Simulation summary

* amorphous indium zinc oxide with an atomic In:Zn ratio of 1:2, Zn atom (bonded to 4 O; 3.80 Å from the defect) at interstitial H (charge -1; as H on metal; nearest metals Zn at 1.6 Å, Zn at 1.9 Å, In at 2.2 Å, Zn at 3.0 Å and In at 3.4 Å): r2SCAN (remark: such values missed their lab check; a learned potential made the glass; usually not the lowest form at this charge) nuclear quadrupole coupling constant C_Q of ⁶⁷Zn -29.7 MHz, η_Q 0.80